4H-SiC (P63mc), interstitial Si, net spin 0 μB at charge +4 and 1 μB at charge +3, in a metastable form at charge +3 | HISS + one-dimensional multiphonon theory with HSE06 coupling (remark: one charge is never the lowest (negative U); an unsure charge correction; from an extrapolated curve; other routes probably dominate; such values missed their lab check badly, and real capture can be far faster) | direct multiphonon capture cross-section at 300 K (electron capture at charge +4): 4.6e-19 cm²
β-silicon nitride, defect pair of a P-for-Si substitution and H in an interstitial position, spin-polarized, total moment 0 μB at charge state 0 and 1 μB at charge state -1 | HSE06 + one-dimensional multiphonon theory (remark: it has rearranged away from the named sites; one charge is never the lowest (negative U); from an extrapolated curve; such values missed their lab check badly, and real capture can be far faster) | direct multiphonon capture cross-section at 300 K (electron capture at charge 0): 1.5e-15 cm² | direct multiphonon capture cross-section at 150 K (electron capture at charge 0): 1.9e-15 cm² | direct multiphonon capture cross-section at 450 K (electron capture at charge 0): 1.4e-15 cm² | direct multiphonon capture coefficient at 300 K (electron capture at charge 0): 2.1e-08 cm³/s | activation energy of the capture cross-section near 300 K (electron capture at charge 0): -0.01 eV